Calculated properties

Formula & Space group & Case & Method & Result \\
\hline
Zr$_{3}$IrRh$_{2}$Zn$_{3}$ & P$\bar{6}$2m & - & HSE06 & average DOS within approximately ±0.2 eV of the Fermi level 0.620 states/eV per atom \\
(100)-oriented Ca$_{4}$Mg surface & I4/m & 9.6 Å film & HSE06 & average DOS within approximately ±0.2 eV of the Fermi level 0.938 states/eV per atom \\
(110)-oriented Sc$_{4}$CoCu$_{3}$ surface & P4/mmm & 6.7 Å film & HISS & average DOS within approximately ±0.2 eV of the Fermi level 0.492 states/eV per atom; spin polarisation in the vicinity of the Fermi level 10.42 %; maximum site-projected spin moment 1.703 μB \\
CoCrP2 & P21/m & (001) surface, 5.8 Å film & HSE06 & average DOS within approximately ±0.2 eV of the Fermi level 0.147 states/eV per atom; spin polarisation in the vicinity of the Fermi level 55.62 %; maximum site-projected spin moment 2.864 μB \\
SrMgGe$_{3}$ & Cmcm & - & r²SCAN & average DOS within approximately ±0.2 eV of the Fermi level 0.296 states/eV per atom \\
VPt2Pd6 & Fmmm & - & r2SCAN+SOC & average DOS within approximately ±0.2 eV of the Fermi level 1.024 states/eV per atom \\
CsCl-type ScAu & - & - & HSEsol & average DOS within approximately ±0.2 eV of the Fermi level 0.480 states/eV per atom; average v$_{F}$ 8.046 10⁵ m/s \\
Ta2AuAl & I4/mmm & (100) surface, 9.7 Å film & PBEsol & average DOS within approximately ±0.2 eV of the Fermi level 0.715 states/eV per atom \\